Simulation summary

Compound & Symmetry & Method & Result \\
\hline
MnNbMoO6 & P42nm & r²SCAN+U & effective mass of electrons 2.80 mₑ \\
Ba2PdZn4Ga3 & P-4m2 & r2SCAN & ε$_2$^inter(0.5 eV) 76; ε$_2$^inter(0.75 eV) 42; ε$_2$^inter(1 eV) 28; ε$_2$^inter(1.25 eV) 24; ε$_2$^inter(1.5 eV) 22; ε$_2$^inter(2 eV) 17 \\
BaSr$_2$Al$_2$Sn$_2$ & Immm & r2SCAN & plasma frequency 2.19 eV; rms electron group velocity at E$_F$ 4.48 ×10⁵ m/s; ρλ 48.0 ×10⁻¹⁶ Ω m²; smallest intraband plasma frequency 0.79 eV; largest intraband plasma frequency 2.81 eV; ρ$_{0λ}$ along the best axis 28.3 ×10⁻¹⁶ Ω m² \\
LiTlGeF$_6$ & P312 & HSE06 & calculated minimum direct energy gap 6.44 eV; calculated E$_{gap}$ with SO coupling 6.00 eV; calculated lowest direct bandgap including spin-orbit interaction 6.12 eV \\